Computed values

Pb2CdSnS4 (space group P4mm, #99)
functional: PET-OMat-S (machine-learned potential)
remark: without LO-TO splitting
ω_max(Γ): 257 cm-1

HfSnPtSe6 (space group R3, #146), pressurized to 3 GPa
functional: rev-vdW-DF2
mean atomic volume: 22.8 Å3/atom